DFT results

An O atom (neighbours Ga at 1.91 Å (which has 5 O), Ga at 2.00 Å (5 O), In at 2.10 Å (5 O)) in indium gallium oxide (amorphous, 1 In per 2 Ga) (defect-free, quenched sample 3, 1 eV broadening, energy scale calibrated to ZnO's measured peak) was studied in r²SCAN with half a core hole (remark: such values missed their lab check; a learned potential made the glass), where its position of the 5th of 5 absorption peaks at the O K edge equals 545.2 eV.